Simulation summary

Q: What does r²SCAN+rVV10 with HSE06 band edges give for Fm-3m LiBr(100) on P-3m1 SrMg2As2(0001)?
A: The VBO (film relative to the substrate) is -3.18 eV and the CBO (film relative to the substrate) is 1.09 eV.

Q: What does r²SCAN+rVV10 with HSE06 band edges give for Fm-3m CdF2(111) on I41/amd TbPO4(110) (remark: 4f levels left out)?
A: The VBO (film relative to the substrate) is -1.59 eV and the CBO (film relative to the substrate) is -4.27 eV.

Q: What does r²SCAN+rVV10 with HSE06 band edges give for BeS(110) (F-43m) covered by SiO2(01-11) (P3221)?
A: The VBO (film relative to the substrate) is -2.79 eV and the CBO (film relative to the substrate) is 0.991 eV.

Task: estimate the r²SCAN+rVV10 with HSE06 band edges result for ZnO2H2(001) (P212121) covered by ZnWO4(010) (P2/c).
Answer: VBO (film relative to the substrate) -0.170 eV and CBO (film relative to the substrate) -0.745 eV

Task: estimate the r²SCAN+rVV10 with HSE06 band edges result for GdScO3(100) (Pnma) covered by BaSiN2(010) (Cmce) (remark: 4f levels left out).
Answer: VBO (film relative to the substrate) 2.96 eV and CBO (film relative to the substrate) 0.813 eV

Q: What does r²SCAN+rVV10 with HSE06 band edges give for P-3m1 ZrS2(0001) on P3121 GaPO4(0001)?
A: The VBO (film relative to the substrate) is 1.19 eV and the CBO (film relative to the substrate) is -3.85 eV.

Task: estimate the r²SCAN+rVV10 with HSE06 band edges result for Fm-3m RbBr(100) on R-3c GaBO3(10-14).
Answer: VBO (film relative to the substrate) 1.69 eV and CBO (film relative to the substrate) 0.746 eV

Task: estimate the r²SCAN+rVV10 with HSE06 band edges result for AlInAs2(100) (P-4m2) [zincblende (110)] covered by GaAs(110) (F-43m).
Answer: VBO (film relative to the substrate) 0.184 eV and CBO (film relative to the substrate) 0.0920 eV

Task: estimate the r²SCAN+rVV10 with HSE06 band edges result for Fm-3m Rb2PtCl6(111) on Fd-3m Ge(111).
Answer: VBO (film relative to the substrate) -2.05 eV and CBO (film relative to the substrate) 0.289 eV

Q: What does r²SCAN+rVV10 with HSE06 band edges give for HfSiO4(110) (I41/amd) covered by SnO2(101) (P42/mnm)?
A: The VBO (film relative to the substrate) is 0.313 eV and the CBO (film relative to the substrate) is -4.12 eV.

Task: estimate the r²SCAN+rVV10 with HSE06 band edges result for LaFeO3(100) (Pnma) covered by NaMgF3(001) (Pnma).
Answer: VBO (film relative to the substrate) -3.92 eV and CBO (film relative to the substrate) 2.03 eV

Q: What does r²SCAN+rVV10 with HSE06 band edges give for CuInTe2(001) (I-42d) covered by YInO3(10-10) (P63cm)?
A: The VBO (film relative to the substrate) is -2.63 eV and the CBO (film relative to the substrate) is 0.112 eV.

Q: What does r²SCAN+rVV10 with HSE06 band edges give for Si(100) (Fd-3m) covered by BaZrO3(100) (Pm-3m)?
A: The VBO (film relative to the substrate) is -3.16 eV and the CBO (film relative to the substrate) is 0.403 eV.

Q: What does r²SCAN+rVV10 with HSE06 band edges give for SnSe(100) (Pnma) covered by La2O3(0001) (P-3m1), coincidence cell 2?
A: The VBO (film relative to the substrate) is -2.19 eV and the CBO (film relative to the substrate) is 2.10 eV.

Q: What does r²SCAN+rVV10 with HSE06 band edges give for Al2Ge2O7(110) (C2/c) covered by Ar(110) (Fm-3m), coincidence cell 2?
A: The VBO (film relative to the substrate) is -2.27 eV and the CBO (film relative to the substrate) is 2.48 eV.

Task: estimate the r²SCAN+rVV10 with HSE06 band edges result for CdTe(110) (F-43m) covered by SiGe(110) (F-43m).
Answer: VBO (film relative to the substrate) 1.25 eV and CBO (film relative to the substrate) 0.968 eV

Q: What does r²SCAN+rVV10 with HSE06 band edges give for ZrS2(0001) (P-3m1) covered by SnS2(0001) (P-3m1)?
A: The VBO (film relative to the substrate) is -0.479 eV and the CBO (film relative to the substrate) is 0.133 eV.

Task: estimate the r²SCAN+rVV10 with HSE06 band edges result for BaTiO3(100) (Amm2) covered by NaF(100) (Fm-3m).
Answer: VBO (film relative to the substrate) -2.22 eV and CBO (film relative to the substrate) 3.10 eV

Q: What does r²SCAN+rVV10 with HSE06 band edges give for MoS2(0001) (P63/mmc) covered by ZnTiO3(0001) (R-3)?
A: The VBO (film relative to the substrate) is -0.553 eV and the CBO (film relative to the substrate) is 2.76 eV.

Task: estimate the r²SCAN+rVV10 with HSE06 band edges result for Pb2ZrTiO6(100) (I4mm) [perovskite (110)] covered by KrF2(112) (I4/mmm).
Answer: VBO (film relative to the substrate) -1.99 eV

Q: What does r²SCAN+rVV10 with HSE06 band edges give for Cmc21 Sr2Nb2O7(010) on I4/mmm Bi2O2Se(103)?
A: The VBO (film relative to the substrate) is -2.22 eV and the CBO (film relative to the substrate) is 0.884 eV.

Q: What does r²SCAN+rVV10 with HSE06 band edges give for Mg2Si(111) (Fm-3m) covered by CaI2(0001) (P-3m1)?
A: The VBO (film relative to the substrate) is -3.76 eV and the CBO (film relative to the substrate) is -0.0191 eV.

Q: What does r²SCAN+rVV10 with HSE06 band edges give for SrZrO3(100) (Pm-3m) covered by NaI(100) (Fm-3m)?
A: The VBO (film relative to the substrate) is 0.549 eV and the CBO (film relative to the substrate) is 0.168 eV.

Task: estimate the r²SCAN+rVV10 with HSE06 band edges result for Rb2PtS2(001) (Immm) covered by TbN(100) (Fm-3m) (remark: 4f levels left out).
Answer: VBO (film relative to the substrate) 0.179 eV and CBO (film relative to the substrate) -1.50 eV